DFT results

Compound; Symmetry; Theory; Result; observed
Cs2WS4; Pm; r²SCAN+rVV10; "density 4.09 g/cm³; cohesive energy 4.36 eV/atom"; -
tetragonal WBaO4; P4/nbm; HSE06; formation energy -2.6 eV/atom; WBaO4 (I41/a): formation enthalpy = -407.7 kcal/mol (298 K)
orthorhombic IrNi2LuB2; Cmmm; r2SCAN; volume 12 Å³/atom; -
CsTlCl3; R-3; r²SCAN+rVV10; formation energy -1.6 eV/atom; -